Calculations on Hf on La's site next to a vacancy of O in hexagonal La2O3 (P-3m1) (in its lowest form at each charge) with r2SCAN meta-GGA (remark: not checked against measurements) yield a transition level above valence band (+3/+2) of 3.23 eV, a pressure coefficient of the transition level's height above the valence band (+3/+2) of -29 meV/GPa and a pressure coefficient of the transition level's depth below the conduction band (+3/+2) of 31 meV/GPa.
With DD-RSH-CAM, we obtain for an interstitial chromium atom in ordered Hf₀.₅Zr₀.₅O₂ (#4) (ordered alloy) (remark: a lower state may be missing; less sure for a partly filled d or f shell; a charge may not be stable; this method missed its lab check) a transition level above valence band (0/-1) of 5.81 eV, a transition level below conduction band (0/-1) of 0.91 eV, a transition level above valence band (-1/-2) of 5.96 eV and a transition level below conduction band (-1/-2) of 0.76 eV.